With r2SCAN, we obtain for Al2TaV3O13 (space group C2/m) a net magnetic moment μ of 0.0 μ_B/atom.
With r2SCAN, we obtain for Al4InLiNa2Rb8F24 (space group P4/mmm) a mass per unit volume of 3.96 g/cc and a cohesive energy (E_coh) of 4.55 eV atom⁻¹.